Computed values

an O vacancy with 2 N in place of 2 O beside it near the interface of amorphous Al2O3 on monolayer MoS2 (1.5 Å into the amorphous Al2O3 from interface 1) was studied in HISS (remark: one site in one model; includes a wider rearrangement of the stack; the same calculation in HSE06 missed its lab check), where its Et − EV (+1/0, ML MoS2) equals 1.63 eV. Within r2SCAN+rVV10, the H interstitial near the amorphous HfO2/monolayer MoS2 interface (0.4 Å into the monolayer MoS2 from interface 2, bonded to 1 O at charge +1, bonded to 1 S at charge -1) (remark: one site in one model; a metastable level in HSE06; the same calculation in HSE06 missed its lab check) is found to have an Et − EV (0/-1, ML MoS2) of 1.45 eV. Within r2SCAN+rVV10, a vacant O site near the amorphous SiO2/monolayer MoS2 interface (7.3 Å into the amorphous SiO2 from interface 2, at a site bonded to 2 Si) (remark: one site in one model; one charge is only metastable; not converged with the cell's size; the same calculation in HSE06 missed its lab check) is found to have an Et − EV (+2/0, ML MoS2) of -0.11 eV.